DFT results

At the PBEsol level, Ga₃AuSc₃Ge₂ in P-62m, No. 189 shows a bulk modulus of 95 GPa.
According to HSE06, Zn₄NbTi in F-43m, No. 216 ((001)-plane biaxial strain: -4.5%) has an average DOS within approximately ±0.2 eV of the Fermi level of 0.551 states/eV per atom.
According to PBEsol, CsKZnPb in Ama2 has a bulk modulus of 13 GPa.
According to rVV10+U, Ga₃Pd₂Gd in P6/mmm, No. 191 (in the unit cell of GdPd₂Al₃) has a total magnetic moment per atom of 1.2 μB per atom.
According to r²SCAN+D3(BJ), C4H12Br6O4Ta2 in P-1 (at 0.5 GPa) (remark: doubtful) has a directionally averaged hole effective mass (harmonic mean) of 4.546 m_e.
At the PET-OMAD-S (machine-learned potential) level, Pb₅Zn₃S₈ in Pm, No. 6 shows a ΔEf of -0.5 eV/atom.
According to LDA, C2H5PO2 in P1 (at 4 GPa) has an atomic volume of 7 Å3/atom.
At the r²SCAN level, Sc₂SmO₄Cl in P4/mmm, No. 123 shows an average DOS within approximately ±0.2 eV of the Fermi level of 0.527 states/eV per atom, a spin polarisation in the vicinity of the Fermi level of 100 % and a largest atomic spin magnetic moment of 4.959 μB.
According to PBEsol, Cu₅Ag₂ in I4/mmm, No. 139 (I4/mmm symmetry prior to optimization) has a ΔEf of 0.1 eV/atom.
According to MACE-MPA-0 (machine-learned potential), NiRu₂Mo in P4/mmm, No. 123 has a ΔEf of 0.0 eV/atom.
According to HSE06+D3(BJ), C7H4Br2Se in P21/m has a calculated band-gap energy of 1.7 eV.
According to PBEsol, Ag3BiSe4 in I-42m has a ΔEf of 0.0 eV/atom.